Computed values

- clean GaAs(110), etch step *Ga + *AsH2 + HCl(g) → *Ga-Cl + AsH3(g) (HCl turning AsH2 into AsH3; once the site has reacted with 2 HCl), computational cell spanning 1.35 nm² in the surface plane: HSE06-D3(BJ)//r²SCAN+rVV10 (remark: its k-points omit Γ, so the gap may be too wide) calculated band gap of the thin slab before the reaction step, including surface states 2.06 eV, vacuum-aligned HOMO level of the starting slab -6.16 eV, vacuum-referenced lowest unoccupied eigenvalue of the slab prior to the step -4.10 eV, calculated Eg of the thin slab at the TS, surface states included 2.05 eV, calculated post-step slab gap (thin slab, incl. surface states, free of gaseous products) 1.99 eV, vacuum-referenced energy of the slab's highest occupied state after reaction and desorption of any volatile product -6.54 eV